{"formula": "α-cristobalite SiO2(101) with 4.9 Si-CH3 per nm²", "case": "recoil ejection of H from the surface, kick along the outward normal to the H atom, which has 1 H-C bond to the surface and is outermost, 1.63 nm² cell at 0 K", "xc": "r²SCAN", "remark": "not checked against measurements", "unrelaxed removal energy of neutral H (all atoms fixed) [eV]": 4.83}
{"formula": "layered hexagonal ZnO, held flat", "case": "epitaxially strained to the (0001) plane of the wurtzite phase at -1% biaxial strain", "xc": "HSE06 on r2SCAN+rVV10 geometries", "remark": "not checked against measurements", "energy referenced to the wurtzite film [meV per formula unit]": 344.3}
{"formula": "electron-induced loss of a singly charged fluorine cation from gas-phase CHF2I leaving neutral CHFI and 2 free electrons", "xc": "r2SCAN-D4//ωB97X-D3(BJ)", "reaction threshold energy from thermochemistry at 0 K [eV]": 22.36}
{"formula": "the aqueous cleavage of the Hf-O bond of Hf(OH)3-OHf(OH)3 (a cluster model of HfO2) by HF2⁻", "case": "3 further explicit waters, etchant at 1 mol/L, a path on which the metal first binds the new group", "xc": "r2SCAN-D4/SMD//B3LYP-D4", "remark": "this method missed its lab check; the change with temperature is unreliable; the metal has fewer neighbors than in many solids, so may react far more easily than its film; the metal may hold too few waters; ωB97M-V's barriers on metals are below measured ones; forms with a further bridge, which can be much lower, were left out", "log10 k (Eyring, per bond, k in s⁻¹, 80 °C, 1 M etchant)": 6.3}
{"formula": "amorphous In-Ga mixed oxide with a molar In-to-Ga ratio of 1:2", "case": "In atom (neighbours O at 2.10, 2.14, 2.15 and 2.29 Å; H at 1.85 Å; nearest metal Ga at 3.08 Å; 1.85 Å from the defect) at an O vacancy holding one H (charge +1; as H on metal; the missing O was bonded to 2 In and 2 Ga; nearest metals Ga at 1.8 Å, Ga at 2.2 Å, In at 2.3 Å, In at 2.7 Å and Ga at 3.5 Å)", "xc": "HSE06 on r2SCAN geometries", "remark": "such values missed their lab check, which had only other elements; a learned potential made the glass; includes a lasting rearrangement of the glass", "¹¹⁵In NMR quadrupolar coupling parameter C_Q [MHz]": 125, "EFG tensor asymmetry": 0.33}
{"formula": "amorphous In-Ga mixed oxide with a molar In-to-Ga ratio of 1:1", "case": "O atom (bonded to 3 In and 1 Ga; to 2 In and 1 Ga without the defect; 3.84 Å from the defect) at an O vacancy (charge 0; the missing O was bonded to 1 In and 2 Ga; nearest metals Ga at 1.7 Å, Ga at 1.7 Å, In at 2.5 Å, In at 2.9 Å and Ga at 3.2 Å)", "xc": "LAK on r2SCAN geometries", "remark": "such values missed their lab check; a learned potential made the glass", "¹⁷O quadrupolar coupling constant C_Q [MHz]": -2.17}
{"formula": "CH3CCH2 adsorbate on NiSi2(111), Si-terminated", "xc": "rev-vdW-DF2", "remark": "this method missed its lab check", "reaction energy of formation from gaseous CH4 and gaseous H2 [eV]": 2.38}
{"formula": "isolated slab with 2 metal-atom layers built from bulk ferroelectric Pca21 Hf0.5Zr0.5O2 in the (001) orientation", "case": "in-plane cell relaxed, areas from the as-cut cell, no adsorbates, polar axis along [001], Hf and Zr on alternating planes, faces identified by the as-cut polarization", "xc": "r2SCAN on r2SCAN+rVV10 geometries", "remark": "not checked against measurements", "parent-crystal ΔE vs. bulk monoclinic (P21/c) [meV per cation]": 55.3}